| compound | space group | system | method | mean atomic volume [Å^3/atom] |
|---|---|---|---|---|
| monoclinic CoCu<sub>3</sub>Ni<sub>4</sub> | P2/m, #10 | -1% isotropic strain within the (001) plane | PET-OMat-S (machine-learned potential) | 11.0 |